Compound	Symmetry	System	Method	Result
hexagonal SnHfScN	P6_3mc, no. 186	-	r2SCAN	bulk resistivity at room temperature 19.4 uOhm cm
ScNiSn	F-43m	-	r2SCAN	unit-cell edge length a 6.138 angstrom; density 6.385 g/cm³; mean NN distance 2.658 angstrom
Ga2Te2S3	C2/m	-	DD-r2SCANH	computed band gap 1.11 eV
orthorhombic ditantalum pentoxide	Cmmm, no. 65	+3.6% biaxial strain in (100), no Poisson relaxation	r2SCAN	strain energy 61.79 meV/atom; half-trace of the in-plane stress tensor (compression negative) 18.23 GPa
tetragonal ZnRb2GeTe4	I-42m, no. 121	-	HSE06	cell volume per atom 35.2 Å³/atom
Ni3PtN	Pm-3m	-	HISS	cell volume per atom 10.7 Å³/atom
rhombohedral LaKSeTe	R3m, no. 160	-	RPA@r2SCAN	formation energy from the elements -1.82 eV per atom
rhombohedral In5Al2As4Bi3	R3m, no. 160	keeping the In5Al2As4Sb3 lattice	vdW-DF2	near-Fermi-level density of states (DOS, window half-width ≈ 0.4 eV) 0.090 states/eV per atom